| Compound | Symmetry | Case | Method | E_strain [meV per atom] | σ (uniaxial, tension positive) [GPa] |
|---|---|---|---|---|---|
| A-type Lu2O3 | #164 | -0.8% [0001] uniaxial strain | PBE | 0.424 | -1.146 |